First-principles data

formula & case & method & remark & EA [eV] \\
\hline
HgGeS2 & sheet & r2SCAN+rVV10 & doubtful & 5.76 \\
PbO & sheet, on the lattice of SnO & PBEsol & - & 1.84 \\
InSbTe3 & sheet, +2% uniaxial strain along a shortest lattice vector & PBE & doubtful & 4.63 \\
SnSSe & sheet & HSE06@PBE & - & 5.05 \\
AlNbAs2Br2 & sheet, in-plane εxx = εyy = -1.6% & PBE & doubtful & 4.88 \\
HfSe2 & sheet, fixed TiSe2 cell & r2SCAN+rVV10 & - & 5.10 \\
WMoS2Se2 & sheet, in-plane εxx = εyy = +1.6% & r2SCAN & - & 4.05 \\
Bi2Te2Se & sheet, in-plane εxx = εyy = +1.5% & PBE+D3 & - & 4.68 \\
Sb & sheet & LDA & - & 3.88 \\
MoSe2 & sheet & AM05 & - & 3.77 \\
InSbSTe2 & sheet, on the lattice of BiSbSTe2 & PBE+SOC & doubtful & 5.14 \\
WMoSe4 & sheet, in-plane εxx = εyy = +1.6% & HSE06@PBE & - & 3.58 \\
VReS4 & sheet, in-plane εxx = εyy = +2% & HSE06 & - & 4.74 \\
GeBiSbTe4 & sheet & r2SCAN & doubtful & 4.13 \\
CrSBr & sheet, uniaxial strain of +1.2% in the sheet plane, transverse to the shortest primitive vector & r2SCAN & - & 5.64 \\
GeS & sheet, uniaxial strain of +2.4% in the sheet plane, transverse to the shortest primitive vector & PBEsol & - & 3.44 \\